Task: estimate the DFT-PBEsol result for rhombohedral KHF$_2$ (potassium hydrogen difluoride) [R-3m].
Answer: mean electronic relative permittivity 1.718, long-wavelength refractive index (mean over directions) 1.310 and birefringence (extraordinary less ordinary index) 0.046
Measurements on KHF2 (I4/mcm) find a refractive index of 1.352 (at 589 nm, middle principal value).

Q: What does DFT-r2SCAN give for triclinic La$_2$GdAl$_3$Te$_6$ [P1]?
A: The Poisson's ratio (Hill average) is 0.229, the longitudinal speed of sound in a polycrystal is 3.956 km/s, the transverse speed of sound in a polycrystal is 2.345 km/s and the elastic Debye temperature is 251.9 K.